Calculated properties

When the 8-cation-layer unsupported (100) slab of anatase TiO₂ (space group I41/amd) (2×1 in-plane cell, uptake of 10 H₂O per face per 72 Å²) is calculated with r2SCAN+rVV10 (remark: not checked against measurements; these methods wrongly put other TiO2 phases below rutile), the energy relative to the bulk rutile (P42/mnm) phase and free H2O at 0 K is -286.7 meV per cation and the energy of the crystal that it was cut from relative to the bulk rutile (P42/mnm) phase is -4.3 meV per cation.